{"formula": "monoclinic Au2 Ba3 Ge4", "sg": "C2/m, no. 12", "xc": "optB88-vdW", "calculated energy gap [eV]": 0.00}
{"formula": "W3Pt11", "sg": "Pm", "case": "neutral W vacancy (site 2 of 2), 28-atom cell", "xc": "DFT-r2SCAN", "near-Fermi-level density of states (DOS, window half-width ≈ 0.4 eV) [states/eV per atom]": 0.732}
{"formula": "tetragonal Ni1 Rh2 Ti1", "sg": "P4/mmm, no. 123", "case": "neutral nickel-on-rhodium antisite defect, 32 atoms per supercell", "xc": "DFT-r2SCAN", "near-Fermi-level density of states (DOS, window half-width ≈ 0.4 eV) [states/eV per atom]": 0.846}
{"formula": "WCo", "sg": "R-3m", "case": "(10-10) surface, 5.4 Å film", "xc": "DFT-HSE06", "near-Fermi-level density of states (DOS, window half-width ≈ 0.2 eV) [states/eV per atom]": 0.506, "spin polarization near the Fermi level [%]": -3.15, "max. atomic spin moment ms [Bohr magnetons]": 2.068}
{"formula": "tetragonal Al1 Hf4 Ni1", "sg": "P4/mcc, no. 124", "case": "(101) facet, 4.1-Å-thick slab", "xc": "DFT-PBEsol", "calculated energy gap [eV]": 0.00}
{"formula": "LiBa2GaS4", "sg": "P21/m", "xc": "DFT-HSE06", "a-axis lattice constant [angstrom]": 7.233, "lattice parameter b [angstrom]": 7.008, "length of lattice vector c [angstrom]": 8.245}
{"formula": "tetragonal Li1 N2 U1", "sg": "I41/amd, no. 141", "case": "(001) facet, 16.5-Å-thick slab", "xc": "DFT-PBEsol", "γ_surf [J/m^2]": 0.92}
{"formula": "monoclinic Al1 As2 Ga3 N2", "sg": "Cm, no. 8", "xc": "DFT-PBEsol", "near-Fermi-level density of states (DOS, window half-width ≈ 0.2 eV) [states/eV per atom]": 0.131}